{"compound": "hcp elemental silver", "space_group": "P63/mmc", "system": "under biaxial strain of -1.5% in the (0001) plane", "method": "PBE+D3(BJ)", "density of states within about 0.2 eV of the Fermi level [states/eV per atom]": 0.288, "mean Fermi velocity [10⁵ m/s]": 13.17, "mean in-plane stress, positive in tension [GPa]": -3.174}
{"compound": "TiVSiGe", "space_group": "Pmm2", "system": "+2.4% biaxial strain in the (001) plane", "method": "DFT (LDA)", "density of states within about 0.2 eV of the Fermi level [states/eV per atom]": 0.654}
{"compound": "rhombohedral ordered Sn2.5Ge0.5C2", "space_group": "R3m", "system": "at 20 gigapascals", "method": "DFT (LDA)", "volume [Å³/atom]": 15}
{"compound": "rhombohedral InAlPAs", "space_group": "R3m", "system": "under biaxial strain of -1% in the (0001) plane", "method": "HSE06@PBE", "calculated band gap [eV]": 1.5}
{"compound": "tetragonal CoPtAl2", "space_group": "P4/mmm", "method": "PET-OMat-S (machine-learned potential)", "shear modulus (Hill average) [GPa]": 44.90, "Young's modulus (Hill average) [GPa]": 124.1, "elastic constant C11 [GPa]": 184.6, "elastic constant C12 [GPa]": 169.3, "elastic constant C13 [GPa]": 163.4, "elastic constant C33 [GPa]": 212.2}
{"compound": "trigonal CoAl2", "space_group": "P-3m1", "method": "EAM (force field)", "remark": "doubtful: it relaxed to a cell whose proportions differ from the given one's by over 8%; without LO-TO splitting", "highest zone-center phonon [cm-1]": 285}
{"compound": "monoclinic Ge2SiN4", "space_group": "P21/m", "method": "SevenNet-l3i5+D3(BJ) (machine-learned potential)", "volume [Å³/atom]": 12}
{"compound": "tetragonal RuMoN", "space_group": "P4/nmm", "method": "DFT-PBEsol", "density [g/cm³]": 10.03, "mean distance to the nearest neighbour [Å]": 2.002, "lattice constant a [Å]": 2.977, "lattice constant c [Å]": 7.889, "mean distance from the Ru site to its 5 nearest neighbours [Å]": 2.136}
{"compound": "Au6CSi2", "space_group": "P-62m", "method": "DFT-PBEsol", "remark": "doubtful", "density of states within about 0.2 eV of the Fermi level [states/eV per atom]": 0.348}
{"compound": "FeAu3", "space_group": "Pm-3m", "method": "DFT-PBE", "remark": "not the ground state; doubtful", "mean Fermi velocity [10⁵ m/s]": 2.174}
{"compound": "hexagonal HfSiC2", "space_group": "P63mc", "system": "under biaxial strain of -1.5% in the (0001) plane", "method": "HSE06@PBE", "calculated smallest direct gap [eV]": 1.500}
{"compound": "CdSe", "system": "sheet", "method": "DFT-PBE", "lowest optical phonon at the zone centre (negative if imaginary) [cm⁻¹]": 50.94}